First-principles data

crystal & space group & system & functional & formation energy from the elements [eV/atom] \\
\hline
Sc3As2Se & C2/m & C2/m order & PBEsol & -1.55 \\
Cu4 Ni1 Sn1 & C2 & - & HSE06 & -0.02 \\